ordered Cs₀.₅Rb₀.₅O₃Cl (R3m, #160) by LDA (remark: doubtful: it includes the strain energy of another functional's geometry) => mixing energy relative to RbO₃Cl and CsO₃Cl in the R3m structure 6.644 meV per atom